Computed values

HfSTe [P2/m], sheet, 4 layers; r2SCAN+rVV10; cleavage energy: 0.32 J/m²
Tl3Yb, (111) film, ~8 Å thick, outermost Tl replaced by Pb; MVS (remark: doubtful); density of states within about 0.2 eV of the Fermi level: 0.170 states/eV per atom
Pd4CuNiIn6 [I4/mmm]; hybrid DFT (HSE06); volume: 17.0 Å³ per atom
InZrSc [No. 194]; DFT-PBEsol; shear modulus (Hill average): 45.32 GPa; Young's modulus (Hill average): 116.3 GPa; elastic constant C11: 149.8 GPa; elastic constant C12: 78.28 GPa; elastic constant C13: 47.57 GPa; elastic constant C33: 159.4 GPa
SrFeO2Cl [C2/m]; hybrid DFT (HSE06) (remark: not the ground state); volume: 18.2 Å³ per atom
NbFePbBaO6 [No. 216]; hybrid DFT (HSE06); calculated band gap: 2.77 eV
(1 0 0) IrLaGeN surface [No. 129], slab thickness = 12.1 Å; r2SCAN+SOC; surface energy: 1.36 J/m²
SnPtTi6 [No. 200], Vac_Sn^0 center, 32-atom supercell; hybrid DFT (HSE06); density of states within about 0.4 eV of the Fermi level: 0.717 states/eV per atom
SnW2TaS8 [No. 156], Vac_W^0 center (site 1 of 2), 36-atom simulation cell, with respect to the elemental phases; r2SCAN+SOC (remark: doubtful: it includes the strain energy of another functional's geometry); defect formation energy: 5.03 eV
MoPt3Ni3 [P63/m], neutral Mo vacancy, 28-atom cell, from the pure elements; hybrid DFT (HSE06) (remark: doubtful: it includes the strain energy of another functional's geometry); defect formation energy: 2.51 eV
L12 Al3Ti [No. 221], Cu_Ti center, site fraction 1/8; DFT (LDA) (remark: doubtful: it includes the strain energy of another functional's geometry); substitution energy: 1.65 eV
ZnV4GeC2 [No. 187]; DFT-PBEsol (remark: without LO-TO splitting); top optical phonon: 726 cm⁻¹
LiSr4Ta2NbO12 [I4/mmm]; DFT (r2SCAN) (remark: doubtful: the cell and its end members may not have kept one structure); energy of mixing from LiSr4Ta3O12 and LiSr4Nb3O12 in the Im-3m structure: -0.306 meV/atom
W3La2O12 [No. 15], Pb_W center (4-fold site), site fraction 1/6; DFT (r2SCAN); net spin moment of the cell: 2 μB; largest spin moment on one atom: 0.531 μB
(1 1 0) Pt3TaMg2 surface [No. 123], slab thickness = 8.1 Å; HISS; work function: 4.50 eV
(1 1 0) CoRu4Ta2Ti3 surface [No. 99], slab thickness = 4.3 Å; DFT (r2SCAN); calculated band gap: 0.00 eV